{"compound": "a-Si₃N₄ surface bearing 4.3 NH₂ groups and 4.3 NH groups per nm²", "system": "reaction CF3C2H4SH → C3H4F3S* + H* (by S-H scission, opening one of the surface's Si-N bonds), 1.16 nm² surface unit cell, gas-phase pressure of 10 Pa", "method": "transition-state theory on ωB97M-V//r²SCAN+rVV10", "remark": "r2SCAN+rVV10 missed its lab check on sticking probabilities; its edge-sharing tetrahedra may be unusually reactive; one patch of a glass that a learned potential made; the product can fall back, so it assumes a further step that takes 1 s; the slab has a lower form; with estimated vibrations", "log10 of net reaction events per site per second at 150 °C, disregarding competing reactions": -9.6, "log10 of net reaction events per site per second at 250 °C, disregarding competing reactions": -10.6, "log10 of net reaction events per site per second at 350 °C, disregarding competing reactions": -11.3, "log10 of net reaction events per site per second at 450 °C, disregarding competing reactions": -11.8}